Simulation summary

Si–N bond cleavage in SiF3-N(SiH3)2 (a silicon nitride cluster model) by HF2⁻ with NH4⁺ in aqueous solution, with 3 extra water molecules treated explicitly, 1 mol L⁻¹ preassembled etchant, via an associative pathway
functional: LC-ωPBE-D3(BJ)/SMD//B3LYP-D4
remark: this method missed its lab check; the change with temperature is unreliable; rough, as its top isn't a saddle; ωB97M-V's Si-N barriers are far below those from measured etch rates
log10 of the Eyring rate constant per bond (s⁻¹) at 80 °C and 1 M preassociated etchant: 6.5

vacuum-separated Hf0.5Zr0.5O2 (100) slab containing 6 cation planes and constructed from the non-centrosymmetric orthorhombic structure (space group Pca2_1), polar axis c, Hf and Zr in alternate planes, 1×2 cell, bare, doped with 1 Ge for Hf per 51 Å² cell, dopants in the middle layers
functional: r2SCAN+rVV10
remark: not checked against measurements; includes the doped film's leaving its phase
average effective coordination number of Ge: 4.0
average length of the bonds formed by germanium: 1.783 Å
average atoms-in-molecules (AIM) charge on germanium: 2.46 e
avg. bond-vector change (far from dopants): 0.27 Å

tetragonal PbTiO3 in P4mm, In on Ti's site
functional: DFT-HSE06
remark: this charge state isn't settled
In–O nearest-neighbour bond length for charge +1: 2.06 Å
Δr(In) from the lattice site, q = +1: 0.10 Å
In–O nearest-neighbour bond length for charge -1: 2.04 Å
Δr(In) from the lattice site, q = -1: 0.08 Å

gaseous MgCp(SH), name: (cyclopentadienyl)(sulfanyl)magnesium
functional: ωB97X-D3(BJ)
ZPE correction: 2.542 eV

the gas-phase dissociation GaF2(NH2)⁻ → GaF2⁻ + NH2
functional: ωB97M-V//ωB97X-D3(BJ)
remark: not checked against measurements
E_diss at 0 K: 1.72 eV

otherwise H-covered Si(001)-2×1, with its top layer of Ge, band of the antisymmetric stretch of H bonded to B and Ge (mixed with the symmetric stretch of H bonded to B and Ge; one mode per cell) at the reacting site after the step B2H6(g) → BH3* + BH3(g) (at the two atoms of one dimer (bare Ge and bare Ge)), 2.4 nm² cell
functional: rev-vdW-DF2
remark: not checked against measurements; the product may have lower forms
infrared intensity per cell for polarization perpendicular to the surface: 19 km/mol

tetragonal NbAs in I41md, #109, free-standing 1.77 nm thick (001) film, non-symmetric slab, 12 layers of atoms, niobium-terminated upper face decorated with ordered nitrogen adatoms at an areal density of 8.3 nm⁻²
functional: DFT-r2SCAN
remark: not checked against measurements; for the clean film: magnetic here, unlike the bulk, perhaps spuriously
energy of adsorption per nitrogen atom from 1/2 N2, negative when bound, neglecting zero-point vibrations: -0.65 eV

monoclinic HfO2 in P21/c, #14, Ru interstitial (Ru_i), charge-state-specific ground-state geometry
functional: DFT-HSE06
remark: not checked against measurements
relaxation volume in charge state +1 with the Fermi level at the valence band maximum: 8.8 Å³
ΔV_rel (q = +1, E_F = E_C): 8.8 Å³

amorphous InGaZnO_x (In/Ga/Zn molar ratio 5/1/3), O atom (bonded to 1 In and 3 Zn at 1.90 to 2.11 Å), defect-free, melt-quenched sample 3
functional: HSE06 on r2SCAN geometries
remark: such values missed their lab check; a learned potential made the glass; the sign means little, as η is near 1
¹⁷O C_Q: 1.97 MHz

InGaZnO4 quenched into the amorphous state at 270 K ps⁻¹, O atom (bonded to 2 In and 1 Ga; 3.07 Å from the defect) at interstitial H (charge +1; as a hydroxyl; nearest metals Zn at 2.6 Å, In at 2.6 Å, In at 2.7 Å, Ga at 3.4 Å and Ga at 3.4 Å)
functional: LAK on r2SCAN geometries
remark: such values missed their lab check; a learned potential made the glass
¹⁷O C_Q: 5.09 MHz

Ru2Si in Pnma, Si vacancy
functional: DFT-r2SCAN
remark: this method missed its lab check on diffusion in compounds; its lowest form is Ru vacancy plus Ru on Si's site
E_f,eff (300 °C, stoichiometric composition): 2.24 eV

adsorbed Cl monomer on clean TaN(100) (cubic, distorted)
functional: rev-vdW-DF2
remark: a soft, vacancy-free slab, unlike the real crystal
distance to the closest Ta atom at the transition state for the easiest surface hop: 2.72 Å
height above the topmost atom of the clean surface at the saddle point of the lowest-barrier hop: 1.84 Å
q_Bader at the saddle point of the easiest hop: -0.66 e
magnitude of the adatom's Hirshfeld magnetic moment (spin only) at the easiest hop's transition state: 0.00 Bohr magnetons

Sc-substituted wurtzite AlN (33.3% cation-site substitution), (0001)-oriented film at -2% biaxial strain, single Al32Sc16N48 special quasirandom structure
functional: r2SCAN+rVV10
remark: not checked against measurements
longitudinal sound velocity v_33^D: 9.27 km s⁻¹

Al impurity at the Σ9 (221)[1-10] symmetric tilt grain boundary in face-centered cubic Ir, one segregated atom for every 0.89 nm² of boundary
functional: DFT-r2SCAN
remark: this method missed its lab check
minimum segregation energy over all sites, relative to a substitutional site in bulk Ir (negative if bound): -0.15 eV

elementary step CNH* → NH* + C* on NiAl(110) with mixed Al/Ni termination
functional: optB88-vdW//rev-vdW-DF2
remark: not checked against measurements
reaction energy relative to isolated adsorbed species, without coadsorbate interactions: -0.42 eV

the reaction CCHCHC* → CHCHC* + C* on Ru(0001)
functional: rev-vdW-DF2
remark: this method missed its lab check
E_a from the adsorbed reactant: 1.30 eV

Hf0.5Zr0.5O2 in the polar orthorhombic Pca2_1 structure with Gd replacing 6.25% and Ti replacing 3.12% of the cations, charge-balanced by vacancies on 1.56% of the O sites, all stresses relaxed to zero, one SQS model Zr15Hf14Gd2TiO63, homogeneous (not domain-wall) switching with polar and spacer layers swapped
functional: r2SCAN+rVV10
remark: 4f levels left out
volume per cation site (TS): 33.78 Å³
calculated electronic band gap (at the transition state): 3.18 eV

the gas-phase reaction Al(OiPr)3 → Al(OiPr)2 + OiPr
functional: ωB97M(2)//PBE0-D3(BJ)
remark: not checked against measurements
bond dissociation enthalpy at 298 K: 485.6 kJ/mol

Au_5 on ML 1T-HfS2, non-reacted adsorption configuration
functional: DFT-PBEsol
remark: the same calculation in r2SCAN+rVV10 missed its lab check; the flat form isn't level
energy of the heaped or upright form less the flat-lying form: -0.56 eV

trisilylamine adsorbed on bare α-quartz SiO2(0001), closed by siloxane bridges, intact molecule, surface coverage 0.70 nm^-2
functional: HSE06-D3//r2SCAN+rVV10
remark: not checked against measurements
binding energy to the surface (negative if bound): -0.61 eV

amorphous InGaZnO_x (In/Ga/Zn molar ratio 5/1/6), In atom (bonded to 5 O; 2.63 Å from the defect) at interstitial H (charge -1; as a hydroxyl; nearest metals Zn at 2.5 Å, In at 2.6 Å, In at 2.6 Å, Ga at 2.7 Å and Zn at 2.9 Å)
functional: DFT-r2SCAN
remark: such values missed their lab check, which had only other elements; a learned potential made the glass; it may ionize in a larger cell; metals trap two of the electrons, and in HSE06 such forms are almost never as stable as charge +1; the sign means little, as η is near 1
C_Q(¹¹⁵In): -140 MHz
electric field gradient asymmetry parameter: 0.98

single Cu atom on a suspended 1T-PtSe2 monolayer containing a single Pt vacancy, adsorbed from below
functional: r2SCAN+rVV10
remark: this method missed its lab check
z − z_mid, with z_mid the mid-plane of the sheet: -1.24 Å

gas-phase reaction [Ga(OH)3]2 → 2 Ga(OH)3
functional: a collision-limit estimate on CCSD(T)//PBE0-D3(BJ)
remark: not checked against measurements
common logarithm of an upper bound on the high-pressure-limit rate constant in s⁻¹ at 200 °C: -2.4
common logarithm of an upper bound on the high-pressure-limit rate constant in s⁻¹ at 300 °C: 1.2
common logarithm of an upper bound on the high-pressure-limit rate constant in s⁻¹ at 400 °C: 3.6

gas-phase dissociation MoCl4(PMe3)2⁺ → MoCl4(PMe3) + PMe3⁺
functional: ωB97M-V//ωB97X-D3(BJ)
remark: not checked against measurements
E_diss at 0 K: 1.73 eV

gaseous HfCl3(OSiMe3)⁻, doublet, anion of: trichloro(trimethylsiloxo)hafnium
functional: ωB97X-D3(BJ)
Hirshfeld charge on Hf: 0.43 e
minimum Hirshfeld charge on a single Cl atom: -0.36 e
maximum Hirshfeld partial charge among the Cl atoms: -0.32 e
Hirshfeld charge on the trimethylsiloxo ligand: -0.40 e
Hirshfeld spin population on the Hf atom: 0.85
spin population (Hirshfeld) of each chlorine atom: 0.04

cleavage of the Si–N bond of Si(OH)2-NH in cyclic Si(OH)2NH(SiH2NH), a cluster model for silicon nitride, by aqueous OH⁻, 3 extra explicit H2O, [etchant] = 1 M, associative pathway
functional: ωB97M-V/C-PCM//B3LYP-D4
remark: this method missed its lab check
Gibbs free energy of the reactant complex relative to the separated reactants at 25 °C: -2.4 kJ/mol
activation free energy from the separated reactants to the first transition state (Si–O bond formation) at 25 °C: 38.8 kJ/mol
relative Gibbs energy of the intermediate adduct (25 °C, separated reactants taken as zero): -5.9 kJ/mol
Gibbs free energy change from the separated reactants to the product complex at 25 °C: -107.0 kJ/mol

gas-phase reaction e + Mo(CO)(PF3) → PF3⁺ + Mo(CO) + 2e
functional: CCSD(T)//ωB97X-D3(BJ)
remark: not checked against measurements; some of this molecule's thresholds have a large triples correction; a ground state's spin is unsure
thermochemical onset at 0 K: 12.93 eV

gas-phase dissociative ionization e⁻ + SiMe2(NCO) → SiMe(NCO) + CH3⁺ + 2 e⁻
functional: CCSD(T)//ωB97X-D3(BJ)
remark: not checked against measurements
thermochemical onset at 0 K: 12.18 eV

zinc-blende AlP in F-43m, #216, Al-site C (C_Al), defect charge +1, carrier-phonon scattering not included
functional: r2SCAN + T-matrix and Boltzmann transport
remark: this method missed its lab check on dopants that give free carriers; the defect's scattering is probably a little low
defect density required to reduce the lattice thermal conductivity by 10% at 300 K: 1.1e+19 cm^-3
defect density required to reduce the lattice thermal conductivity by 50% at 300 K: 2e+20 cm^-3

clean Al(111), surface Al atom (bonded to 6 Al, and to Cl of the adsorbate; 0.4 Å above the adsorbate-free surface's top heavy atom) beside reacted SiH2Cl2 (split into ClH2Si (on Al) and Cl (on Al)), adsorbed at an areal density of 0.91/nm²
functional: r2SCAN+rVV10
remark: other products may be lower
min. Al-Al bond distance: 2.82 Å
upper end of the Al–Al bond-length range: 2.88 Å
surface–adsorbate Al–Cl bond length: 2.22 Å

amorphous ternary oxide containing gallium and zinc in a mole ratio of 1 to 5, 60 Zn atoms, defect-free, melt-quenched sample 1
functional: HSE06 on r2SCAN geometries
remark: such values missed their lab check; a learned potential made the glass
⁶⁷Zn C_Q magnitude averaged over all sites: 23.0 MHz
⁶⁷Zn QCC C_Q (mean magnitude over the 3 atoms with oxygen coordination number 3): 52.6 MHz
⁶⁷Zn QCC C_Q (mean magnitude over the 54 atoms with oxygen coordination number 4): 21.5 MHz
⁶⁷Zn QCC C_Q (mean magnitude over the 3 atoms with oxygen coordination number 5): 20.7 MHz

reaction Ru(EtCp)2* → Ru(cyclo[C(CHCH3)CHCHCHCH])(EtCp)* + H* on Al-terminated RuAl(100)
functional: harmonic transition-state theory on rev-vdW-DF2
remark: this method missed its lab check on barriers
lg(k_fwd/s⁻¹) at 200 °C: 1.5
lg(k_fwd/s⁻¹) at 300 °C: 3.5
lg(k_fwd/s⁻¹) at 400 °C: 4.8
log10 of the reaction probability per gas-surface collision at 300 °C: -7.9